DFT results

## BaSrZr2O6 (Fm-3m), +1.12% shear strain between [110] and [001]
optB88-vdW results
computed energy band gap: 3.1 eV